1. amorphous InGaZnO4 of low density (5.24 g/cm³), Zn atom (bonded to 3 O and 1 H; to 3 O without the defect; 1.75 Å from the defect) at interstitial H (charge -1; as H on metal; nearest metals Zn at 1.7 Å, Zn at 1.8 Å, Ga at 3.3 Å, In at 3.5 Å and In at 3.6 Å): HSE06 on r2SCAN geometries (remark: such values missed their lab check; a learned potential made the glass; usually not the lowest form at this charge; includes a lasting rearrangement of the glass) quadrupole coupling C_Q of ⁶⁷Zn 17.5 MHz
2. the reaction Mo(CH3NCH2)(N(CH3)2)3* → Mo(N(CH3)2)3* + CH3NCH2* on Mo(110): harmonic transition-state theory on RPBE//rev-vdW-DF2 log10 of the forward rate constant in s⁻¹ (200 °C) 10.3, log10 of the forward rate constant in s⁻¹ (300 °C) 10.9, log10 of the forward rate constant in s⁻¹ (400 °C) 11.3, log10 of the backward rate constant in s⁻¹ (300 °C, per site at unit coverages) -4.3
3. beryllium- and silicon-codoped wurtzite AlN, with 16.7% and 16.7% of cation sites occupied, respectively, stress-free, one quasi-random Al32Be8Si8N48 cell: PBEsol longitudinal sound speed along c at open circuit 10.89 km/s
4. fully passivated Ge(100)-2×1 with one OH on each dimer atom along one side of the row and one H on each along the other, band of the C-C stretch of CH3 bonded to C (mixed with the N-C stretch of CH3 bonded to N; rock of CH3 bonded to C; the lower in wavenumber of 2 such; one mode per cell) at the reacting site after the step O-H* + Hf(NEtMe)4 → O-Hf(NEtMe)3* + HNEtMe, 1.3 nm² cell: rev-vdW-DF2 (remark: the product may have lower forms) mean length of the stretching bonds 1.530 Å
5. MoSi2 [I4/mmm, #139], interstitial titanium (Ti_i): r2SCAN (remark: not checked against measurements; may not be converged with the cell's size) solution energy (against bulk Ti) 5.79 eV
6. an O vacancy near the interface of amorphous Al2O3 on bixbyite In2O3(001), 5.2 Å into the amorphous Al2O3 from interface 1, total charge 0, reaction: the O vacancy + H2 → 2 H on its cations: r2SCAN (remark: one path at one site in one model; not checked against measurements) forward barrier 0.80 eV, reverse barrier 2.32 eV, reaction energy (final less initial state) -1.52 eV
7. the sublimation Ru3(CO)12(s) → Ru3(CO)12(g), molecular crystal, space group P21/c, 4 formula units per primitive cell: r2SCAN+rVV10//rev-vdW-DF2 (remark: the same calculation in rev-vdW-DF2 missed its lab check on differences between like compounds) static sublimation energy (no vibrations) 133.7 kJ/mol, sublimation enthalpy at 298 K 127.7 kJ/mol
8. gaseous W(CO)3(N2)⁺, doublet, cation of: tricarbonyl(dinitrogen)tungsten: PBE0-D3(BJ)//ωB97X-D3(BJ) electronic energy of the quartet relative to the doublet 0.38 eV
9. the gas-phase dissociative ionization e⁻ + InH2(OH) → InH2 + OH⁺ + 2 e⁻: r2SCAN-D4//ωB97X-D3(BJ) (remark: not checked against measurements) thermochemical threshold energy at 0 K 16.80 eV
10. ferroelectric Pca2_1 Hf0.5Zr0.5O2(111) film sandwiched between Ru(0001) electrodes under short-circuit conditions, 6 cation planes thick, ordered alloy, at +2% biaxial strain, hcp Ru strained to fit the film, abrupt single-domain model, polarization counted from cubic fluorite: r2SCAN+rVV10 (remark: not checked against measurements) lower principal strain of the electrode to fit the film (positive if tensile) 1.9 %, higher principal strain of the electrode to fit the film (positive if tensile) 4.6 %
11. CaPb3 [Pm-3m, #221], r2SCAN structure: r2SCAN + SOC (remark: the lattice has imaginary phonons at 295 K in one or more functionals) product ρλ of resistivity and mean free path (constant mean free path) 29.3 ×10⁻¹⁶ Ω m²
12. interstitial H near a-SiO2 on a-InGaZnO4, model 2, 0.2 Å into the amorphous InGaZnO4 from interface 1, bonded to 1 O at charge +1, bonded to 1 In + 1 Zn at charge -1: TASK (remark: one site in one model; the glass itself may hold the carrier; includes a wider rearrangement of the stack; the same calculation in HSE06 missed its lab check) transition level above valence band of amorphous InGaZnO4 (+1/-1) 2.43 eV
13. M-phase (P21/c) ZrO2 (010) film with 5 layers of metal ions and vacuum on both sides, bare: r2SCAN+rVV10 (remark: not checked against measurements; it may have no barrier to the lower form; only metastable) surface stress along the cell's 5.13 Å edge (positive if tensile) 1.02 N/m, surface stress perpendicular to the cell's 5.13 Å edge (positive if tensile) 2.61 N/m, magnitude of the shear surface stress along the cell's 5.13 Å edge 0.24 N/m
14. magnesium- and hafnium-codoped wurtzite GaN, with 16.7% and 16.7% of cation sites occupied, respectively, (0001) film at +2% biaxial strain, one quasi-random Ga32Mg8Hf8N48 cell: r2SCAN (remark: not checked against measurements) lattice constant a 3.350 Å, lattice constant c 5.129 Å
15. single Pt adatom on freestanding single-layer h-BN with an B-centred tetravacancy (central B and its three neighbours removed), where it lands, in a periodic sheet of 68 atoms: r2SCAN+rVV10 highest filled level relative to the vacuum (on the atom's side) -5.15 eV, lowest empty level relative to the vacuum (on the atom's side) -2.11 eV
16. zinc-blende GaP [F-43m], Mg on Ga's site next to interstitial H, in its lowest form at each charge: DD-r2SCAN (remark: the pair may not be bound; not checked against measurements) lowest principal value of the elastic dipole (positive if it expands the crystal) (charge -2, Fermi level at the valence band top) 2.9 eV, middle principal value of the elastic dipole (positive if it expands the crystal) (charge -2, Fermi level at the valence band top) 6.4 eV, highest principal value of the elastic dipole (positive if it expands the crystal) (charge -2, Fermi level at the valence band top) 7.4 eV
17. adsorption structure of HCl on dehydrated a-SiO2 bearing 1.4 free OH nm⁻² and strained, surface-exposed silicon atoms, coverage 0.69 per nm², intact: HSE06-D3//r2SCAN+rVV10 (remark: the same calculation in r2SCAN+rVV10 missed its lab check; one small patch, and a learned potential made the glass; the surface is metastable, as it has a lower form) adsorption energy (negative if bound) -0.49 eV
18. Rh [Fm-3m, #225], under a constant hydrostatic pressure of 4 GPa, in shear on (111) along [11-2], other stresses relaxed, stress and strain counted from the hydrostatic state: PBEsol true shear stress (at 15.7% shear strain) 14.5 GPa, true shear stress (at 17.5% shear strain) 14.3 GPa, true shear stress (at 21% shear strain) 12.4 GPa
19. gas-phase reaction Mg(NH2)2 → Mg(NH2) + NH2: CCSD(T)//PBE0-D3(BJ) (remark: not checked against measurements) bond dissociation enthalpy at 298 K 352.3 kJ/mol
20. Li vacancy on Li-terminated L12 Al3Li(100), top atoms shifted to the lowest form found in the cut's own cell: RPBE + transition-state theory with r2SCAN vibrations (remark: the same calculation in r2SCAN missed its lab check on pure metals' adatoms; its lowest form is Al vacancy plus Al on Li's site; this form of the face wouldn't be stable in equilibrium) log10 of the defect's own diffusion coefficient in cm²/s at 300 °C -6.4, log10 of the surface mass-transport diffusivity δD in cm³/s at 100 °C (stoichiometric crystal) -19.2, log10 of the surface mass-transport diffusivity δD in cm³/s at 300 °C (stoichiometric crystal) -15.8, log10 of the surface mass-transport diffusivity δD in cm³/s at 400 °C (stoichiometric crystal) -14.9
21. the reaction acac* + HCOOH* → Hacac* + HCOO* on Ru(10-11), Hacac: acetylacetone (enol), acac: acetylacetonate: harmonic transition-state theory on r2SCAN+rVV10//rev-vdW-DF2 (remark: the same calculation in rev-vdW-DF2 missed its lab check on barriers) log10 of the forward rate constant in s⁻¹ (200 °C, per site at unit coverages) 8.9, log10 of the forward rate constant in s⁻¹ (300 °C, per site at unit coverages) 9.9, log10 of the forward rate constant in s⁻¹ (400 °C, per site at unit coverages) 10.7, log10 of the backward rate constant in s⁻¹ (300 °C, per site at unit coverages) 8.7
22. elementary step OCHNCHO* + O* → OCHNCO* + OH* on Cu(111): RPBE//rev-vdW-DF2 (remark: not checked against measurements) reaction energy (each species adsorbed separately) 0.43 eV
23. a-SiCN:H with 39 at.% H (modeled as Si36N22C28H54), reaction Si-H + HBr → Si-Br + H2 of one molecule with one Si-H bond, at one 1.47 Å bond picked as typical, with the attacked Si bonded to 1 H and 3 N, and the leaving H to 1 Si: r2SCAN+rVV10 (remark: this method missed its lab check on reaction energies; the glass is a bond-switching model) free energy of reaction (each gas at 1 bar, with the by-product removed to the gas, 25 °C) -0.45 eV, free energy of reaction (each gas at 1 bar, with the by-product removed to the gas, 400 °C) -0.36 eV, free energy of reaction (each gas at 1 bar, with the by-product removed to the gas, 900 °C) -0.27 eV
24. clean GaN(10-10) surface, In atom (in CH3In; bonded to C, and to N and Ga of the surface) of reacted InMe3 (split into CH3In (on Ga and N), CH3 (on N) and CH3 (on Ga)), coverage 1.01 per nm²: HSE06 ΔSCF on r2SCAN+rVV10 geometries (remark: its lab check passed, but had no case like this; its calibration, in a metal, may not carry over; other products may be lower) core-level In 3d5/2 binding energy (from the vacuum level of the adsorbate-free surface, calibrated to one measured line) 449.87 eV
25. Ge(110) with an overlayer of GeO2, O atom (bonded to 2 Ge at 1.75 Å with an angle of 120°; 5.1 Å into the amorphous GeO2 from the interface) in a stack: HSE06 (remark: one small model of the interface) intrinsic-atomic-orbital (IAO) charge of O (ground state) -0.84 e
26. subsurface H interstitial in Pd(111), 1.7 H atoms/nm², most stable site 2.15 to 4.3 Å deep: BEEF-vdW on rescaled rev-vdW-DF2 geometries (remark: the same calculation in rev-vdW-DF2 missed its lab check on pure metals) absorption energy (H taken from gaseous ½ H2, negative if exothermic) 0.12 eV, energy relative to H on the surface 0.46 eV
27. bare TiN(100), reaction [C5H9O2]* + Ru(tmm)(CO)3 → [C5H9O2]Ru(tmm)(CO)2* + CO (Ru(tmm)(CO)3 = tricarbonyl(trimethylenemethane)ruthenium) at a full inhibitor layer of pivalic acid (bound by tBuCOOH → C5H9O2* + ½ H2; 3.9 per nm²), 1.78 nm² cell: r2SCAN+rVV10 (remark: not checked against measurements; from a constrained structure, not a true saddle; the reference layer relaxed to a lower form) transition-state energy (relative to the separated reactants) 8.76 eV
28. Au3Cd [Pm-3m, #221], r2SCAN structure: r2SCAN + SOC mean Fermi velocity 12.7 ×10⁵ m/s
29. CaF2-type NiSi2, gold dopant on a nickel site (AuNi): PBEsol (remark: not checked against measurements) change in formation energy at a hydrostatic volume change of -1.5% 222 meV, change in formation energy at a hydrostatic volume change of +1.5% -213 meV, change in formation energy at -2% biaxial strain in the (001) plane 154 meV, change in formation energy at +2% biaxial strain in the (001) plane -191 meV, change in formation energy at -1% strain under uniaxial stress along [100] 22 meV, change in formation energy at +1% strain under uniaxial stress along [100] -26 meV
30. gaseous (tert-butylimido)tris(ethylmethylamido)tantalum (Ta(NtBu)(NEtMe)3), C atom (bonded to 3 H and C; C-C 1.52 Å; one of 3 alike), isolated molecule: HSE06 ΔSCF on r2SCAN+rVV10 geometries (remark: its lab check passed, but lacked some of these elements) core-level C 1s binding energy (from the vacuum level, calibrated to one measured line) 290.08 eV, core-level C 1s binding-energy shift (relative to C bonded to 4 H in gaseous CH4) -0.76 eV
31. amorphous Al2O3 with 7.2 OH per 100 Å² of surface, Mo(CO)6 adsorbed on a full inhibitor layer of benzenethiol (bound by PhSH + OH* → C6H5S* + H2O; 2.7 per nm²), 1.11 nm² cell, gas at 10 Pa: transition-state theory on optB88-vdW//r2SCAN+rVV10 (remark: not checked against measurements; one patch of a glass that a learned potential made; the slab has a lower form; with estimated vibrations) log10 of the equilibrium fractional coverage by the intact molecule, ignoring reactions (250 °C) -3.0
32. a-Ga-Zn-O (cation ratio Ga:Zn = 1:1), Ga atom (bonded to 4 O; 3.30 Å from the defect) at interstitial H (charge -1; as a hydroxyl; nearest metals Ga at 2.3 Å, Zn at 2.5 Å, Zn at 2.8 Å, Zn at 2.9 Å and Zn at 3.0 Å): r2SCAN (remark: such values missed their lab check; a learned potential made the glass; metals trap two of the electrons, and in HSE06 such forms are almost never as stable as charge +1; includes a lasting rearrangement of the glass) quadrupole coupling C_Q of ⁷¹Ga -16.8 MHz, field-gradient asymmetry η 0.36